Simulation summary

Formula & Space group & Method & Remark & Result \\
\hline
IrGe$_{4}$(10-10) on top of MgO(100) & - & r2SCAN+rVV10 & this method failed a lab check: work of separation & interface separation energy 0.527 J/m2 \\
half-Heusler NiSbSc & F-43m, #216 & r²SCAN & - & r2SCAN-calculated ε$_{inf}$ 16.59 \\
GaP(110) on top of SrTiO$_{3}$(110) & - & r2SCAN+rVV10 & - & interface separation energy 1.26 J/m2; shortest interatomic distance across the interface 1.97 Å; interface dipole 1.72 eV \\
Fm-3m Al(110) on P-421m BaS3(101) & - & r2SCAN+rVV10 with HSE06 band edges & this method failed a lab check: a barrier's change between two metals on one substrate & n-type barrier height 1.30 eV; p-type barrier height 1.15 eV \\
β-In$_{0.5}$Ga$_{1.5}$O$_{3}$/β-Al$_{0.5}$In$_{0.5}$GaO$_{3}$ heterojunction, coherently strained to (001)-oriented β-In$_{0.25}$Ga$_{1.75}$O$_{3}$ & - & a dielectric-dependent hybrid+SOC & this method failed a lab check: barrier for holes & valence band offset of β-In$_{0.5}$Ga$_{1.5}$O$_{3}$ with respect to β-Al$_{0.5}$In$_{0.5}$GaO$_{3}$ -0.117 eV \\
SiS$_{2}$(110)/BaO(100) heterointerface, lattice match 2 & - & r2SCAN+rVV10 with HSE06 band edges & - & valence band offset of SiS$_{2}$ with respect to BaO -2.51 eV; conduction band offset of SiS$_{2}$ with respect to BaO -1.86 eV \\
AlGaSb$_{2}$(110)/Al interface & - & r²SCAN & - & interface energy 0.945 J/m2 \\
C2/m ZnV2O6(001) on Fd-3m Si(111), fit 4 & - & r2SCAN+rVV10 with HSE06 band edges & - & valence band offset of ZnV$_{2}$O$_{6}$ with respect to Si -2.58 eV; conduction band offset of ZnV$_{2}$O$_{6}$ with respect to Si -0.109 eV \\
ZnTe/Zn$_{0.6875}$Mg$_{0.3125}$Te heterojunction, coherently strained to (001)-oriented ZnTe & - & HSE06+SOC & - & conduction band offset of Zn$_{0.6875}$Mg$_{0.3125}$Te with respect to ZnTe 0.0246 eV; valence band offset of ZnTe with respect to Zn$_{0.6875}$Mg$_{0.3125}$Te 0.199 eV; theoretical E$_{g}$(ZnTe) 1.99 eV; theoretical E$_{g}$(Zn$_{0.6875}$Mg$_{0.3125}$Te) 2.21 eV \\
Pt$_{3}$Ge$_{2}$(001)/PbS(111) stack & - & r2SCAN+rVV10 with HSE06 band edges & this method failed a lab check: a barrier's change between two metals on one substrate & p-type barrier height 0.206 eV \\
LaFeO$_{3}$(100)/Ge(110) heterointerface & - & r2SCAN+rVV10 with HSE06 band edges & - & valence band offset of LaFeO$_{3}$ with respect to Ge -2.85 eV; conduction band offset of LaFeO$_{3}$ with respect to Ge 0.132 eV \\
MgB$_{2}$(10-10)/Mg$_{2}$V$_{2}$O$_{7}$(001) stack & - & r2SCAN+rVV10 with HSE06 band edges & this method failed a lab check: a barrier's change between two metals on one substrate & n-type barrier height 0.397 eV; p-type barrier height 3.83 eV \\